Computed values

DFT-r2SCAN gives a Ga atom (bonded to 4 O; 3.34 Å from the defect) at interstitial H (charge -1; as H on metal; nearest metals Ga at 1.7 Å, Ga at 1.9 Å, Ga at 2.8 Å, Ga at 3.2 Å and Ga at 3.3 Å) in amorphous-phase Ga2O3 (remark: such values missed their lab check; a learned potential made the glass; usually not the lowest form at this charge) a quadrupole interaction constant C_Q of the ⁷¹Ga nucleus of -20.3 MHz and a quadrupolar asymmetry parameter η_Q of 0.46.
HSE06 (relaxed in HSE06) predicts that N on O's site in amorphous InGaZnO4 (at an O site originally bonded to Ga at 1.88 Å, Ga at 1.96 Å, Zn at 2.08 Å, In at 2.28 Å) (remark: a learned potential made the glass; not checked against measurements, and a related check on crystals missed; one site in one model; includes a lasting rearrangement of the glass) has a trap depth E_c − E_t (+1/0) of 0.33 eV, a trap level E_t − E_v (+1/-1) of 1.96 eV and a trap level E_t − E_v (+1/0) of 2.35 eV.
PBEsol on HSE06 geometries predicts that the complex formed by a substitutional gold impurity and a substitutional gallium impurity in diamond cubic silicon (Fd-3m) (charge +1, spin 1/2, about Cs symmetry, nucleus: Ga with 3 Si at 2.39 to 2.40 Å and 1 Au at 2.64 Å, part of the defect, 4.08 Å from the atom with the most spin) has a net unpaired spin inside the atomic Voronoi polyhedron of 0.017 electrons.
LC-ωPBE-D3(BJ)/SMD//B3LYP-D4 gives the aqueous cleavage of the Si-O bond of Si(OH)3-OC2H5 (a cluster model of deposited SiO2) by HF (3 further explicit waters, etchant at 1 mol/L, associative path) (remark: this method missed its lab check) a relative Gibbs energy of the pre-reactive complex (25 °C, separated reactants as zero) of 15.4 kJ mol⁻¹, a G_rel of the 1st TS (forming Si–F bond, 25 °C, zero at separated reactants) of 70.4 kJ mol⁻¹, a relative free energy ΔG of the adduct IM1 at 25 °C (separated reactants taken as zero) of 53.3 kJ mol⁻¹, a G(INT2, adduct) − G(separated reactants) at 25 °C of 23.5 kJ mol⁻¹, a Gibbs energy ΔG of the Si–O bond-breaking transition state TS3 at 25 °C referenced to infinitely separated reactants of 29.3 kJ mol⁻¹ and a G_rel of the product complex (25 °C, reference: infinitely separated reactants) of -1.5 kJ mol⁻¹.
binary-encounter-Bethe (BEB) theory on Hartree-Fock orbitals with an ωB97M-V threshold predicts that gaseous SiMe2Br (name: bromodimethylsilicon) (remark: this method missed its lab check) has a maximum of the total ionization cross section σ_ion(E) for electron collisions of 13.2 Å².
DFT-r2SCAN gives a Ga atom (bonded to 4 O at 1.81 to 1.87 Å) (the higher in coupling of 2 such) in amorphous InGaZnO_x (In/Ga/Zn molar ratio 1/4/1) (defect-free, quenched sample 5) (remark: such values missed their lab check; a learned potential made the glass) a quadrupole interaction constant C_Q of the ⁷¹Ga nucleus of 11.3 MHz and a quadrupolar asymmetry parameter η_Q of 0.85.
optB86b-vdW on r2SCAN geometries gives vacancy-assisted yttrium migration in titanium disilicide (TiSi2) (Cmcm) (on Ti's site, paired with a vacancy of Ti, axes a < c < b) (remark: not checked against measurements) a solute–vacancy binding enthalpy at 0 K (positive when the pair is bound) of 0.09 eV.
DFT-HSE06 predicts that In-site Sn with added F close to the a-HfO2/a-In2O3 interface (0.3 Å into the amorphous In2O3 from interface 1) (remark: one site in one model; includes a wider rearrangement of the stack; not checked against measurements) has a F binding energy relative to interstitial F 5.8 Å into a-In2O3, positive if bound, E_F at the VBM of a-In2O3 of 2.36 eV and an E_b (positive if bound) vs. interstitial F 5.8 Å into amorphous In2O3, E_F at mid-gap of amorphous In2O3 of 0.32 eV.
r2SCAN+rVV10//rev-vdW-DF2 predicts that the reaction CH3OH* → CH2OH* + H* on Si-terminated HfSi(210) (axes b < c < a) (remark: not checked against measurements) has a ΔE_r (each adsorbed species calculated separately) of 0.75 eV.
DFT-r2SCAN predicts that an O atom (neighbours Ga at 1.81 Å (which has 4 O), Ga at 1.92 Å (4 O), Zn at 2.05 Å (3 O); 2.45 Å from the defect) at interstitial H (charge -1; as H on metal; nearest metals Zn at 1.6 Å, Ga at 1.9 Å, Ga at 2.9 Å, Ga at 2.9 Å and Ga at 3.0 Å) in a-Ga-Zn-O (cation ratio Ga:Zn = 2:1) (remark: not checked against measurements; a learned potential made the glass; usually not the lowest form at this charge; without the cell's charged background, about 0.2 eV higher per unit of positive charge; with the core hole its sign may differ) has an O 1s XPS binding energy shift (initial-state approximation) referenced to the mean of all O sites in the defect-free film of -0.68 eV and a ΔE_B(O 1s, initial state) with respect to the same site in the defect-free cell of -1.10 eV.
DFT-PBEsol gives volume diffusion of magnesium in copper (remark: the same calculation in r2SCAN missed its lab check) a relative energy of substitutional Mg, referenced to the most stable Mg state there of 0.00 eV and an energy of substitutional Mg paired with an Cu-site vacancy, relative to the lowest-energy Mg state there of 1.09 eV.
DFT-PBEsol gives an ordered alloy with Sn on 1 of 16 W sites in W (Im-3m) (neutral W15Sn cell of symmetry Pm-3m, in tension along [100], other stresses relaxed) a true stress σ at a tensile strain of 15% of 22.5 GPa and a true stress σ at a tensile strain of 17.5% of 21.6 GPa.
r2SCAN+rVV10 predicts that a single Ge adatom on Pt(100) has a nearest-neighbour distance to Pt at the preferred adsorption site of 2.44 Å, a h_ad at the global-minimum site (zero at the clean surface's outermost atom) of 1.43 Å, an atoms-in-molecules (AIM) charge at the lowest-energy site of 0.67 e and an adatom local spin magnetic moment, magnitude, by Hirshfeld analysis at the energetically most favourable site of 0.00 μB.
DFT-r2SCAN gives N on O's site next to N on O's site in rutile GeO2 (P42/mnm) (charge +2, C1 symmetry, atom: the other of the defect's two N, with 1 N and 1 Ge as neighbours) a N–N–Ge bond angle of 103 deg.
HISS gives the complex formed by oxygen on the arsenic site and a hydrogen interstitial in zinc-blende gallium arsenide (F-43m) (net spin 1 μB at charge +1 and 0 μB at charge 0, in a metastable form at charge 0) (remark: one charge is never the lowest (negative U); it has rearranged away from the named sites; one vibration describes it poorly; such values missed their lab check) a 1D effective phonon energy ħΩ, charge +1, +1/0 CCD of 13 meV, a Huang–Rhys factor in charge state 0, starting from the geometry of charge state +1 of 43, a 1D effective phonon energy ħΩ, charge 0, +1/0 CCD of 13 meV and a FWHM at 0 K of the luminescence from electron capture by a centre of charge +1 of 0.10 eV.
DFT-PBEsol predicts that a supported Co cluster (5 atoms) on clean TiO2(110) in the rutile structure (lowest form found, unreacted with the surface) (remark: the same calculation in r2SCAN+rVV10 missed its lab check; includes a change of depth between the clusters; depends on the slab's thickness) has a dissociation energy into adsorbed 3-atom and 2-atom clusters of 0.90 eV.